crystal  symmetry  system  functional  remark  result
elementary step CO2* → CO* + O* at the Al/Ru-terminated (110) surface of RuAl  -  -  harmonic transition-state theory on RPBE//rev-vdW-DF2  -  log10 of the reverse rate coefficient in s⁻¹ per surface site at 300 °C, for unit coverages of the reacting species -2.6; log10 of the reactive sticking probability at 300 °C -5.2
wurtzite ZnO  P63mc  Ir on Zn's site, charge 0, spin 3/2, about C3v symmetry  HSE06 hybrid DFT  -  total iridium spin population 2.29 electrons; total oxygen spin population 0.63 electrons; total zinc spin population 0.08 electrons
elementary step CH3CCH* → CH2CCH* + H* at the Co/Si-terminated (110) surface of CoSi2  -  -  harmonic transition-state theory on r2SCAN+rVV10//rev-vdW-DF2  the same calculation in rev-vdW-DF2 missed its lab check on barriers  log10 k_f(200 °C) in s⁻¹ 1.0; log10 k_f(300 °C) in s⁻¹ 3.1; log10 k_f(400 °C) in s⁻¹ 4.5; log10 of the reverse rate coefficient in s⁻¹ per surface site at 300 °C, for unit coverages of the reacting species 7.7; log10 of the reactive sticking probability at 300 °C 0.0
splitting of surface-bound Si3H8 into surface-bound SiH3SiHSiH3 and H on the Ni/Si-terminated (111) face of NiSi already carrying 2.6 PF3 adsorbates per square nanometer  -  1.16 nm² cell  r2SCAN+rVV10//rev-vdW-DF2  not checked against measurements; an adsorbed state may be short-lived  surface reaction energy ΔE, each adsorbate in its own cell -1.52 eV
melt-quenched amorphous InGaZnO4 (quench rate 3 K/ps)  -  O atom (bonded to 1 In, 1 Ga and 1 Zn; to 1 In, 1 Ga and 2 Zn without the defect; 2.85 Å from the defect) at an O vacancy with one H 3.7 Å away (charge -1; as H on metal; the missing O was bonded to 1 In, 1 Ga and 2 Zn; the metals nearest to the vacant site are Ga at 1.2 Å, Ga at 1.7 Å, Ga at 2.8 Å, Zn at 3.0 Å and In at 3.3 Å)  HSE06 on r2SCAN geometries  such values missed their lab check; a learned potential made the glass; it may ionize in a larger cell; metals trap two of the electrons, and in HSE06 such forms are almost never as stable as charge +1  ¹⁷O quadrupole coupling constant (C_Q) 4.03 MHz
a single Ir adatom on Pd(100)  -  -  DFT (PBEsol)  -  shortest interatomic distance to Pd at the top of the lowest hopping barrier 2.36 Å; h_TS of the easiest hop (zero at the clean surface's outermost atom) 1.67 Å; net Bader charge at the saddle point of the lowest-energy hopping path -0.03 e; adatom local spin magnetic moment, magnitude, by Hirshfeld analysis at the saddle of the minimum-barrier hop 1.45 Bohr magnetons
SiH3 adsorbed on Si-terminated C54-TiSi2(111) precovered with 10.3 CH3 per nm²  -  1.36 nm² cell  rev-vdW-DF2  the surface itself rearranges; the layer has a lower arrangement that the search missed; may include a further rebuilding of the surface  q_Bader(ads) -0.32 e; change in work function due to adsorption 0.14 eV; upper end of the adsorbate's harmonic vibrational spectrum 2161 cm-1
bare hexagonal La2O3(0001) after exchange of 7.5 O/nm², each for 2 Cl  -  reaction O(surface) + 2 HCl(g) → 2 Cl(surface) + H2O(g), 1.20 nm² cell  RPBE//r2SCAN+rVV10  not checked against measurements; a rebuilt layer, which a real surface needn't reach  coverage-averaged reaction energy, 0 → this coverage -2.25 eV; mean reaction energy between 5.8 nm⁻² and this coverage -1.71 eV
initially bare monoclinic WO3(001), after replacing 1.8 O per nm² by 2 F each  -  reaction O(surface) + F2(g) → 2 F(surface) + 1/2 O2(g), 1.08 nm² cell  HSE06//r2SCAN+rVV10  not checked against measurements  coverage-averaged reaction energy, 0 → this coverage -3.67 eV
Zn4SeS3  P-43m  Re on Zn's site, an ordered alloy  HSE06 hybrid DFT  -  full width at half maximum of the emission band at 300 K for electron capture at charge +2 0.30 eV
the gas-phase protolysis Ir(CH2CHCHCH2)Cp + CH3OH → Ir(CH2CHCHCH2)(CH3O) + CpH  -  -  r2SCAN-D4//ωB97X-D3(BJ)  the same calculation in ωB97M-V missed its lab check on transition metals' reaction enthalpies  molar reaction enthalpy Δ_rH at T = 298 K 152.5 kJ/mol
aqueous conversion of [Y(C6H4O2)2(H2O)4]⁻ (square antiprismatic, singlet, ligand bound by 4 phenolic O) to [Y(C6H4O2)2(H2O)5]⁻ (dodecahedral, singlet, ligand bound by 3 phenolic O)  -  balanced by liquid water; ligand, in any protonation state: catecholate  PBE0-D3(BJ)/SMD//B3LYP-D4 with no outer waters  not checked against measurements  Gibbs energy change under standard-state conditions at 25 °C 12.7 kJ/mol
α-cristobalite SiO2(101) with 4.9 single silanols per nm²  -  reaction O-Ta(NMe2)4* + NH2 → O-Ta(NMe2)3(NMeCH2)* + NH3 (hydrogen abstraction by a radical; following O-H* + Ta(NMe2)5 → O-Ta(NMe2)4* + HNMe2; the grafted Ta is bonded to one O of the surface), 1.63 nm² cell  r2SCAN+rVV10  so low a frequency is only rough  lower bound on the imaginary frequency of the transition state 131 cm-1
alpha-aluminum(III) oxide  -  lanthanum replacing aluminum neighboring an oxygen interstitial (La(Al)–O(i)), charge -1, spin 1/2, about C1 symmetry  HSE06 hybrid DFT  this charge is never the stable one  total aluminum spin population -0.02 electrons; total lanthanum spin population 0.00 electrons; total oxygen spin population 1.02 electrons
amorphous In-Ga oxide (In:Ga = 3:1)  -  In atom (bonded to 5 O; 3.80 Å from the defect) at interstitial H (charge +1; as a hydroxyl; nearest metals In at 2.5 Å, In at 2.7 Å, In at 2.9 Å, In at 3.0 Å and In at 3.1 Å)  r2SCAN meta-GGA  such values missed their lab check, which had only other elements; a learned potential made the glass  nuclear quadrupole interaction constant C_Q(¹¹⁵In) -248 MHz; asymmetry parameter η of the electric field gradient tensor 0.74
monoclinic zirconium(IV) oxide  P21/c  carbon interstitial (C(i)), net spin 0 μB at charge +4 and 1 μB at charge +3, in a metastable form at charge +3  HSE06 hybrid DFT  one charge is never the lowest (negative U); such values missed their lab check  full width at half maximum of the emission band at 0 K for electron capture at charge +4 0.46 eV
F occupying the oxygen site in amorphous 2:3:1 In-Ga-Zn oxide  -  at an O site originally bonded to Ga at 1.87 Å, Ga at 1.93 Å, In at 2.18 Å  HISS  a learned potential made the glass; not checked against measurements; one site in one model  (−/+) charge transition level below the CBM -0.91 eV
amorphous Ga-Zn oxide (Ga:Zn = 1:5)  -  O atom (bonded to 4 Zn; 3.40 Å from the defect) at interstitial H (charge +1; as a hydroxyl; nearest metals Zn at 2.4 Å, Zn at 2.6 Å, Zn at 3.1 Å, Ga at 3.1 Å and Zn at 3.1 Å)  r2SCAN meta-GGA  not checked against measurements; a learned potential made the glass; without the cell's charged background, about 0.2 eV higher per unit of positive charge; with the core hole its sign may differ  O 1s XPS binding energy shift (initial-state approximation) referenced to the mean of all O sites in the defect-free film 0.48 eV; initial-state O 1s core-level shift (CLS) from the same atom's binding energy in the pristine structure 0.12 eV
monoclinic hafnium(IV) oxide  -  barium replacing hafnium neighboring nitrogen replacing oxygen (BaHf–NO), charge +3, on the O site with 3 Hf at 2.04 to 2.14 Å, atom: O with 1 N at 1.26 Å, 2 Hf at 2.21 to 2.66 Å and 1 Ba at 2.50 Å, 1.3 Å from the defect  r2SCAN meta-GGA  -  ground-state q_Bader(O) -0.73 e; shift in the QTAIM atomic charge of O from its value in the defect-free crystal 0.56 e
amorphous In-Ga oxide (In:Ga = 2:1)  -  O atom (bonded to 1 In and 2 Ga at 1.84 to 2.20 Å), defect-free, quenched sample 6  r2SCAN meta-GGA  such values missed their lab check; a learned potential made the glass  ¹⁷O quadrupole coupling constant (C_Q) 5.54 MHz; asymmetry parameter η of the electric field gradient tensor 0.12
a Ge dangling bond (backed by three Si) with added Cl near the interface of SiO2 on relaxed Si0.75Ge0.25(001)  -  0.6 Å into the Si0.75Ge0.25 from interface 2  r2SCAN meta-GGA  one site in one model; one charge is only metastable; a lower structure may be missing; the same calculation in HSE06 missed its lab check  thermodynamic charge transition level ε(+2/0) referenced to the Si0.75Ge0.25 valence band maximum -1.15 eV
Ge vacancy with added 3 H near the interface of pseudomorphic Si0.5Ge0.5 on Si(001)  -  3.5 Å into the Si0.5Ge0.5 from interface 1  HISS  one site in one model; a nearby site is lower; a lower state of another sort isn't counted; not checked against measurements  E_b relative to 3 free H atoms (positive if bound), at fixed charge q = 0 8.90 eV; binding energy w.r.t. 3 gas-phase H atoms (positive when bound), Fermi level at the valence band edge of Si0.5Ge0.5 8.90 eV
cobalt monoaluminide (CoAl)  Pm-3m  bound He–vacancy pair, with the vacancy on the Al site,, He next to 8 Co and 6 Al, including the vacancy's formation, He taken from He gas, removed Al referred to the pure element  r2SCAN meta-GGA  not checked against measurements; run without spin, though r2SCAN would give the crystal moments  heat of solution without zero-point correction 5.29 eV; dissolution energy including zero-point vibrational energy 5.38 eV
cleavage of the Si–O bond in the Al silicate model cluster Si(OH)3-OAl(OH)2(H2O) by aqueous HF  -  3 further explicit waters, etchant at 1 mol/L, associative path  ωB97M-V/SMD//B3LYP-D4  this method missed its lab check; the change with temperature is unreliable; the metal has fewer neighbors than in many solids, so may react far more easily than its film; the metal may hold too few waters; forms with a further bridge, which can be much lower, were left out  Gibbs free energy of activation ΔG‡ at 80 °C for the greatest climb from the reactants or any previously reached minimum 46.7 kJ/mol; log10(k_Eyring/s⁻¹) per bond at 80 °C with 1 mol/L etchant 6.0
β-trisilicon tetranitride  -  germanium replacing silicon neighboring phosphorus replacing silicon (GeSi–PSi), in its lowest form at each charge  HSE06 hybrid DFT  its two charges lie on unlike sites or axes; not checked against measurements  (−/+) charge transition level above the VBM 3.97 eV; d(E_T − E_V)/dp, +1/-1 level 16 meV/GPa; ∂(E_CBM − ε(+1/-1))/∂P -2 meV/GPa
the product complex of the gas-phase ligand exchange Pt(CH2CHCH2)2 + Si2H6 → PtH(CH2CHCH2) + CH2CHCH2SiH2SiH3  -  singlet  ωB97X-D3(BJ)  -  entropy with respect to the infinitely separated reactants (298 K, 1 bar) -145.4 J/(mol K); platinum–silicon interatomic distance (shorter additional reactant–reactant bond) 2.35 Å; MBO(Pt–Si) for the shorter additional inter-reactant bond 0.76; Pt···Si separation in the longer of the additional bonds joining the reactants 2.36 Å; Pt-Si Mayer bond index for the longer of the additional bonds between the reactant fragments 0.78; length of the additional C-Si bond between the two reactants 2.95 Å
elementary step H2* → 2H* on Rh(211) in the presence of 2.2 acac* per nm²  -  1.78 nm² cell, acac: acetylacetonate  rev-vdW-DF2  this method missed its lab check on clean surfaces' barriers  activation barrier for the back reaction starting from separately adsorbed products 0.66 eV; TS energy vs. gas-phase reactant -0.19 eV
adsorbate-free Ge(100) with buckled Ge-Ge dimers in a p(2×2) arrangement  -  Zr atom (in Cl3Zr; bonded to 3 Cl, and to 3 Ge of the surface) of the adsorbed product of the step ZrCl4 → ZrCl3* + Cl*, coverage 0.78 per nm²  r2SCAN ΔSCF on r2SCAN+rVV10 geometries  not checked against measurements; the product may have lower forms; less sure for a transition metal in a compound  initial-state part of BE(Zr 3d5/2) − BE(3d5/2 of Zr bonded to 4 Cl in ZrCl4 gas) -0.96 eV
clean Ru(0001)  -  one impact of a neutral 5 eV H atom, incident along the normal, on a line that passes 0.77 Å from Ru at the top and 1.30 Å from Ru 2.0 Å below the top, slab at 0 K, at the moment of the greatest force on the projectile  r2SCAN meta-GGA  not checked against measurements; one trajectory, not a mean; leaves out the loss to the electrons, which may be larger  potential energy U, with U = 0 for the slab at rest and the projectile infinitely far away 2.08 eV
luzonite Ga0.75Al0.25As  -  silicon interstitial (Si(i)), an ordered alloy  HSE06 hybrid DFT  a charge may not be stable; a lower state may be missing; a further charge may be stable; this method missed its lab check  lowest stable charge state -2 e
amorphous In-Ga oxide (In:Ga = 1:2)  -  Ga atom (bonded to 4 O; 3.68 Å from the defect) at an O vacancy with one H 3.4 Å away (charge +1; as H on metal; the missing O was bonded to 1 In and 3 Ga; the metals nearest to the vacant site are Ga at 1.8 Å, Ga at 2.0 Å, Ga at 2.2 Å, In at 2.7 Å and Ga at 3.3 Å)  r2SCAN meta-GGA  not checked against measurements; a learned potential made the glass; without the cell's charged background, about 0.2 eV higher per unit of positive charge; with the core hole its sign may differ  Ga 1s XPS binding energy shift (initial-state approximation) referenced to the mean of all Ga sites in the defect-free film 0.20 eV; initial-state Ga 1s core-level shift (CLS) from the same atom's binding energy in the pristine structure -0.11 eV
amorphous Ga-Zn oxide (Ga:Zn = 1:2)  -  Zn atom (bonded to 4 O; 2.53 Å from the defect) at interstitial H (charge +1; as a hydroxyl; nearest metals Zn at 2.3 Å, Zn at 2.4 Å, Ga at 2.5 Å, Zn at 2.5 Å and Zn at 2.5 Å)  r2SCAN meta-GGA  such values missed their lab check; a learned potential made the glass  ⁶⁷Zn quadrupolar coupling constant C_Q 23.8 MHz; asymmetry parameter η of the electric field gradient tensor 0.52